RPBE + Boltzmann transport with electron-phonon scattering run on B2 LaMg in Pm-3m (remark: the same calculation in r2SCAN missed its lab check on Hall coefficients for a constant mean free path) finished: low-field ordinary Hall constant at 295 K (positive if hole-like) = -1.79 ×10⁻¹⁰ m³/C, lattice-scattering-limited Hall mobility at 295 K = 3.5 cm2/V·s
r2SCAN + Boltzmann transport with a constant mean free path run on hexagonal hafnium iodide (HfI3) in P6_3/mcm, at the r2SCAN equilibrium geometry (remark: this method missed its lab check; without dispersion, so weakly bound layers or chains may lie too far apart; so anisotropic that a polycrystal's value can lie far from the mean) finished: ordinary Hall effect (OHE) coefficient in a weak a-axis magnetic field at 295 K (negative for electrons) = -21.3 ×10⁻¹⁰ m³/C, ordinary part of the weak-field Hall coefficient at 295 K for H//c (RH < 0 if electron-like) = -252 ×10⁻¹⁰ m³/C, ordinary RH at 295 K (low-field limit, directional average, negative if electron-like) = -98.3 ×10⁻¹⁰ m³/C
LAK + Boltzmann transport with a constant relaxation time run on Chevrel-phase TlMo6Se8, at the r2SCAN equilibrium geometry (remark: the same calculation in r2SCAN missed its lab check on Hall coefficients for a constant mean free path; a component's sign depends on the scattering that is assumed) finished: ordinary Hall effect (OHE) coefficient in a weak a-axis magnetic field at 295 K (negative for electrons) = 7.98 ×10⁻¹⁰ m³/C, ordinary part of the weak-field Hall coefficient at 295 K for H//c (RH < 0 if electron-like) = 12.6 ×10⁻¹⁰ m³/C, ordinary RH at 295 K (low-field limit, directional average, negative if electron-like) = 9.51 ×10⁻¹⁰ m³/C
r2SCAN + Boltzmann transport with a constant mean free path run on orthorhombic Y-Rh-Sn compound Y2Rh3Sn5 in Cmc2_1, relaxed using the r2SCAN functional, a the shortest axis and b the longest (remark: this method missed its lab check; so anisotropic that a polycrystal's value can lie far from the mean) finished: ordinary Hall effect (OHE) coefficient in a weak a-axis magnetic field at 295 K (negative for electrons) = 10.9 ×10⁻¹⁰ m³/C, initial slope dρ_H/dB of the ordinary Hall resistivity for B ∥ b at 295 K (negative if electron-like) = 4.23 ×10⁻¹⁰ m³/C, ordinary part of the weak-field Hall coefficient at 295 K for H//c (RH < 0 if electron-like) = 3.67 ×10⁻¹⁰ m³/C, ordinary RH at 295 K (low-field limit, directional average, negative if electron-like) = 6.26 ×10⁻¹⁰ m³/C
LAK + Boltzmann transport with a constant relaxation time run on WAlB MAB phase, after r2SCAN structural relaxation, unit cell with c < a < b (remark: the same calculation in r2SCAN missed its lab check on Hall coefficients for a constant mean free path; a component's sign depends on the scattering that is assumed; so anisotropic that a polycrystal's value can lie far from the mean) finished: ordinary Hall effect (OHE) coefficient in a weak a-axis magnetic field at 295 K (negative for electrons) = -9.70 ×10⁻¹⁰ m³/C, initial slope dρ_H/dB of the ordinary Hall resistivity for B ∥ b at 295 K (negative if electron-like) = -2.46 ×10⁻¹⁰ m³/C, ordinary part of the weak-field Hall coefficient at 295 K for H//c (RH < 0 if electron-like) = -6.46 ×10⁻¹⁰ m³/C, ordinary RH at 295 K (low-field limit, directional average, negative if electron-like) = -6.20 ×10⁻¹⁰ m³/C
HSE06 + Boltzmann transport with a constant relaxation time run on hexagonal Laves phase HfAl2, at the r2SCAN equilibrium geometry (remark: the same calculation in r2SCAN missed its lab check on Hall coefficients for a constant mean free path; a component's sign depends on the scattering that is assumed) finished: ordinary Hall effect (OHE) coefficient in a weak a-axis magnetic field at 295 K (negative for electrons) = 34.0 ×10⁻¹⁰ m³/C, ordinary part of the weak-field Hall coefficient at 295 K for H//c (RH < 0 if electron-like) = -2.00 ×10⁻¹⁰ m³/C, ordinary RH at 295 K (low-field limit, directional average, negative if electron-like) = 22.0 ×10⁻¹⁰ m³/C
LAK + Boltzmann transport with a constant mean free path run on α-Ti, at the r2SCAN equilibrium geometry (remark: the same calculation in r2SCAN missed its lab check; the lattice has imaginary phonons at 295 K in one or more functionals) finished: ordinary Hall effect (OHE) coefficient in a weak a-axis magnetic field at 295 K (negative for electrons) = -1.84 ×10⁻¹⁰ m³/C, ordinary part of the weak-field Hall coefficient at 295 K for H//c (RH < 0 if electron-like) = -0.015 ×10⁻¹⁰ m³/C, ordinary RH at 295 K (low-field limit, directional average, negative if electron-like) = -1.23 ×10⁻¹⁰ m³/C
r2SCAN + Boltzmann transport with a constant relaxation time run on hexagonal Ni-Sn compound Ni3Sn in P6_3/mmc, at the r2SCAN equilibrium geometry (remark: this method missed its lab check on Hall coefficients for a constant mean free path; the mean Hall coefficient's sign depends on the scattering that is assumed; so anisotropic that a polycrystal's value can lie far from the mean) finished: ordinary Hall effect (OHE) coefficient in a weak a-axis magnetic field at 295 K (negative for electrons) = 0.082 ×10⁻¹⁰ m³/C, ordinary part of the weak-field Hall coefficient at 295 K for H//c (RH < 0 if electron-like) = -1.52 ×10⁻¹⁰ m³/C, ordinary RH at 295 K (low-field limit, directional average, negative if electron-like) = -0.453 ×10⁻¹⁰ m³/C
PBEsol + Boltzmann transport with a constant mean free path run on cubic nickel copper antimonide (Ni2CuSb) in Fm-3m, at the r2SCAN equilibrium geometry (remark: the same calculation in r2SCAN missed its lab check; the lattice has imaginary phonons at 295 K in one or more functionals) finished: low-field ordinary Hall constant at 295 K (positive if hole-like) = 0.548 ×10⁻¹⁰ m³/C
r2SCAN + Boltzmann transport with a constant mean free path run on Hf2InC MAX phase, at the r2SCAN equilibrium geometry (remark: this method missed its lab check; the mean Hall coefficient's sign depends on the scattering that is assumed; the bands' parts of the mean Hall coefficient nearly cancel, so unequal scattering could change even its sign; so anisotropic that a polycrystal's value can lie far from the mean) finished: ordinary Hall effect (OHE) coefficient in a weak a-axis magnetic field at 295 K (negative for electrons) = -0.474 ×10⁻¹⁰ m³/C, ordinary part of the weak-field Hall coefficient at 295 K for H//c (RH < 0 if electron-like) = 3.47 ×10⁻¹⁰ m³/C, ordinary RH at 295 K (low-field limit, directional average, negative if electron-like) = 0.840 ×10⁻¹⁰ m³/C
PBEsol + Boltzmann transport with a constant relaxation time run on orthorhombic lithium lanthanum germanide (LiLaGe2) in Pnma, r²SCAN geometry, b < a < c setting (remark: the same calculation in r2SCAN missed its lab check on Hall coefficients for a constant mean free path; so anisotropic that a polycrystal's value can lie far from the mean) finished: ordinary Hall effect (OHE) coefficient in a weak a-axis magnetic field at 295 K (negative for electrons) = -7.39 ×10⁻¹⁰ m³/C, initial slope dρ_H/dB of the ordinary Hall resistivity for B ∥ b at 295 K (negative if electron-like) = -3.83 ×10⁻¹⁰ m³/C, ordinary part of the weak-field Hall coefficient at 295 K for H//c (RH < 0 if electron-like) = -0.579 ×10⁻¹⁰ m³/C, ordinary RH at 295 K (low-field limit, directional average, negative if electron-like) = -3.93 ×10⁻¹⁰ m³/C
PBEsol + Boltzmann transport with a constant mean free path run on C14 ScRu2, at the r2SCAN equilibrium geometry (remark: the same calculation in r2SCAN missed its lab check; a component's sign depends on the scattering that is assumed; so anisotropic that a polycrystal's value can lie far from the mean) finished: ordinary Hall effect (OHE) coefficient in a weak a-axis magnetic field at 295 K (negative for electrons) = 2.01 ×10⁻¹⁰ m³/C, ordinary part of the weak-field Hall coefficient at 295 K for H//c (RH < 0 if electron-like) = -1.27 ×10⁻¹⁰ m³/C, ordinary RH at 295 K (low-field limit, directional average, negative if electron-like) = 0.915 ×10⁻¹⁰ m³/C